Computed values

## β-Ga2O3 [C2/m], Sr on Ga's site, charge +2, spin 3/2, on the Ga site with 6 O at a mean 2.00 Å, about Cs symmetry, nucleus: Ga with 4 O at 1.83 to 1.92 Å, 4.67 Å from the atom with the most spin, mean of 2 alike
DD-PBE0 on HSE06 geometries results
remark: a lower, rearranged state exists; a state with opposed spins is lower; the ground state is unsure; the isotropic part lacks core polarization
⁶⁹Ga isotropic hyperfine coupling: -15.8 MHz
⁶⁹Ga anisotropic hyperfine parameter b (A∥ = a + 2b): 0.23 MHz